Compound  Symmetry  System  Functional  Phonon thermal conductivity (κ_ph) [W m⁻¹ K⁻¹]  Monoisotopic lattice thermal conductivity [W m⁻¹ K⁻¹]  Lattice thermal conductivity of a polycrystal with 100 nm grains [W m⁻¹ K⁻¹]  Lattice component of thermal diffusivity [mm²/s]  C_V [MJ/(m³ K)]  Anharmonic phonon line width in % of frequency (heat-capacity-weighted average)
Y3Sb5O12  #217  at T = 300 K  r²SCAN  1.7  1.8  1.3  0.78  2.13  4.4